w-AlN, Zr–Ti complex (Zr(Al)–Ti(Al)), in its lowest form at each charge; DD-r2SCAN (remark: not checked against measurements); relaxation volume in charge state +1 with the Fermi level at the valence band maximum 12.7 Å³; relaxation volume for q = +1, E_F at the CBM 19.7 Å³; gradient of formation energy against tensile biaxial strain, (001) plane, charge +1, p-type limit (E_F at VBM) -305 meV/%; rate of change of the formation energy with uniaxial-stress tensile strain along [100], q = +1, Fermi energy at the valence band edge, lowest value over orientations -123 meV/%; maximum strain derivative of the defect formation energy over orientations, uniaxial tension along [100], charge state +1, Fermi level at the VBM -101 meV/%
gas-phase ligand exchange between W(CH3)3Cl3 and Al(CH3)3 to form W(CH3)4Cl2 and Al(CH3)2Cl; ωB97X-D3(BJ); W–C internuclear separation for the new bond in the first-listed product 2.16 Å; W–C Mayer bond order in the first product (new bond) 1.04; Hirshfeld stockholder charge on the first product's tungsten atom 0.61 e; distance between the newly bonded Al and Cl atoms in the second product 2.11 Å; Mayer bond order of the new Al-Cl bond in the second product 1.14; Hirshfeld (stockholder) charge on the second product's Al atom 0.58 e
amorphous Ga-Zn oxide (Ga:Zn = 1:2), H atom (neighbours Ga at 1.62 Å (which has 3 O), Zn at 1.82 Å (3 O); nearest O at 2.81 and 2.84 Å) at an O vacancy holding one H (charge 0; as H on metal; the missing O was bonded to 1 Ga and 3 Zn; nearest metals Ga at 1.7 Å, Zn at 2.0 Å, Zn at 2.8 Å, Zn at 3.1 Å and Ga at 3.5 Å); LAK on r2SCAN geometries (remark: not checked against measurements; a learned potential made the glass; the structure isn't a minimum in HSE06; it may ionize in a larger cell; this form is never the stable one in HSE06); isotropic hyperfine coupling a_iso(¹H) 4.8 MHz; smallest-magnitude principal value of the ¹H hyperfine tensor 3.7 MHz; ¹H hyperfine coupling tensor principal component (intermediate in magnitude) 3.8 MHz; largest-magnitude principal value of the ¹H hyperfine tensor 6.9 MHz
α-cristobalite SiO2(101) with 4.9 single silanols per nm², reaction O-Sn(OMe)3* + NH3 → O-Sn(NH2)(OMe)2* + MeOH (co-reactant's ligand exchange; following O-H* + Sn(OMe)4 → O-Sn(OMe)3* + MeOH; the grafted Sn is bonded to one O and one OH of the surface), 1.63 nm² cell; HSE06-D3(BJ)//r2SCAN+rVV10; calculated pre-reaction bandgap of the thin slab with surface states included 5.06 eV; highest occupied level of the slab relative to the vacuum level before the reaction -7.56 eV; lowest unoccupied orbital energy of the unreacted slab on the vacuum scale -2.49 eV; calculated HOMO–LUMO gap of the thin slab at the TS (including surface states) 5.52 eV; calculated electronic gap of the thin slab model with its surface states following the reaction and release of any volatile product 5.66 eV; slab HOMO energy vs. vacuum after reaction (any gas-phase product removed) -7.76 eV